- Ti3GeO8 [P3m1]: optB88-vdW (remark: doubtful) harmonic average of the effective mass of holes over crystal directions 1.326 mₑ
- NaBaTiBiO6 [F-43m], pressure: 12 GPa: revPBE (remark: doubtful) harmonic average of the effective mass of holes over crystal directions 1.325 mₑ
- ordered Mg0.4Zn0.6O [Cm]: SCAN (remark: doubtful) harmonic average of the effective mass of holes over crystal directions 0.832 mₑ
- InSbSeTe2, two-dimensional (2D) nanosheet: revPBE (remark: doubtful) harmonic average of the effective mass of holes over crystal directions 0.428 mₑ
- ordered TiPtS3.5Se0.5 [Cm]: GGA-PBE harmonic average of the effective mass of holes over crystal directions 1.431 mₑ
- CsCaClI2 [P4/mmm]: GGA-PBE harmonic average of the effective mass of holes over crystal directions 1.047 mₑ
- HfPtS4 [P2/m]: LDA harmonic average of the effective mass of holes over crystal directions 0.556 mₑ
- zinc aluminate spinel: GGA-PBEsol (remark: doubtful) harmonic average of the effective mass of holes over crystal directions 0.871 mₑ
- 2H-WSSe, biaxially strained by +1% in the (0001) plane: PBE+D3(BJ) harmonic average of the effective mass of holes over crystal directions 0.672 mₑ, total energy per atom referenced to zero strain 3.025 meV atom⁻¹, average in-plane stress (tensile positive) 2.568 GPa
- KAsO2 (potassium arsenite) [R-3m]: rev-vdW-DF2 harmonic average of the effective mass of holes over crystal directions 1.911 mₑ
- TiSiO4 (titanium orthosilicate) [Cmmm]: AM05 harmonic average of the effective mass of holes over crystal directions 1.777 mₑ
- ScInAl4N6 [Cm], biaxially strained by -1.5% in the (001) plane: GGA-PBE (remark: doubtful) harmonic average of the effective mass of holes over crystal directions 1.711 mₑ
- ordered GaP0.75As0.25 [Cm]: GGA-PBEsol harmonic average of the effective mass of holes over crystal directions 0.175 mₑ
- Li3As2SbO6 [C2/m]: PBE+U harmonic average of the effective mass of holes over crystal directions 1.397 mₑ
- Sb2Se3 (antimony(III) selenide), two-dimensional (2D) nanosheet, biaxially strained in plane by +4%: GGA-PBEsol (remark: doubtful) harmonic average of the effective mass of holes over crystal directions 0.618 mₑ
- W4Se7S [Cm]: PBE+D3(BJ) harmonic average of the effective mass of holes over crystal directions 0.814 mₑ